Crystal  Symmetry  Case  Theory  Remark  Substitution energy [eV]
Rb2NaInI4  P2/m  Tl_In defect, on 1 of 4 sublattice sites  SCAN+rVV10  doubtful: it includes the strain energy of another functional's geometry  -0.4
BaPd2Al9  P6/mmm  Ni substituting for Pd, 1 in 4  DFT (r2SCAN)  -  0.0
Ca2Ru2O7  I41/amd  Ga_Ca defect, on 1 of 8 sublattice sites  DFT (r2SCAN)  -  1.3
CdHgSeTe  P3m1  Sb substituting for Se (site 1 of 3), 1 in 9  hybrid DFT (HSE06)  -  1.6
Ir5Al6  C2/m  Zn substituting for Al (12-fold site), 1 in 18  MACE-MPA-0 (machine-learned potential)  -  1.1
Mg2Sc3Pt3  P63/mcm  Pd_Pt defect, on 1 of 12 sublattice sites  DFT-PBEsol  -  0.7
Cu2HgSnSSe3  Cm  In_Sn defect, on 1 of 4 sublattice sites  hybrid DFT (HSE06)  -  0.0
SrCaInN  Cmcm  Pb substituting for Ca, 1 in 8  DFT (LDA)  doubtful: it includes the strain energy of another functional's geometry  1.8
Ni3InSnSe2  R-3m  P_Se defect, on 1 of 8 sublattice sites  DFT (r2SCAN)  -  0.0
MgIrGe  P4/nmm  Mn_Ir defect, on 1 of 8 sublattice sites  hybrid DFT (HSE06)  -  1.2
SrWO4  C2/c  Lu_Sr defect, on 1 of 4 sublattice sites  MS-B86bl  doubtful: it includes the strain energy of another functional's geometry  1.6
Ra2ScCuO4  P4/mmm  Sn_Sc defect, on 1 of 4 sublattice sites  DFT (r2SCAN)  -  6.5
Sc4IrBi2  C2/c  Cu_Ir defect, on 1 of 4 sublattice sites  DFT (r2SCAN)  -  1.8
MgIn9Ga2  P4/mmm  Zn_Ga defect, on 1 of 4 sublattice sites  DFT-PBEsol  -  0.3
LaCuO3  R-3c  Pb substituting for Cu, 1 in 8  DFT (r2SCAN)  doubtful  0.4
La4Sb3Bi  I4/mmm  Te_Sb defect (site 2 of 2), on 1 of 12 sublattice sites  DFT-PBEsol  -  -1.1
Co3N  P6322  Sb_Co defect, on 1 of 18 sublattice sites  mBEEF  doubtful: it includes the strain energy of another functional's geometry  0.5
Si-III  -  Ti_Si defect, on 1 of 64 sublattice sites  rMS-RPBEl  doubtful: it includes the strain energy of another functional's geometry  1.0
CsTlBr2  R-3m  Te_Br defect, on 1 of 14 sublattice sites  SCAN+rVV10  doubtful: it includes the strain energy of another functional's geometry  3.0
Ti4O5  I4/m  W_Ti defect, on 1 of 16 sublattice sites  hybrid DFT (HSE06)  -  4.4
SrZnBiF  P4/nmm  Se substituting for Bi, 1 in 8  DFT (r2SCAN)  doubtful  -0.9
PtAg3  Pm-3m  Li substituting for Ag, 1 in 24  DFT (r2SCAN)  -  -0.8
Ba2MgAl7  P-4m2  Pb_Mg defect, on 1 of 4 sublattice sites  hybrid DFT (HSE06)  -  0.0
La3Ir4P4  Immm  Pt_Ir defect (4-fold site), on 1 of 12 sublattice sites  DFT (r2SCAN)  -  0.2